First-principles data

At the DFT (r2SCAN) level, LaMoNaNbO6 (#4) shows a mass per unit volume of 5.88 g/cc and a cohesive energy (E_coh) of 6.21 eV per atom.
At the DFT (r2SCAN) level, BaP2O6 (C2) shows a mass per unit volume of 3.58 g/cc, an energy relative to the most stable decomposition products of 53 meV per atom and a cohesive energy (E_coh) of 5.56 eV per atom. When BaP2O6 (amorphous) is measured, the density is 3.66 g/cm³ (melt-quenched glass).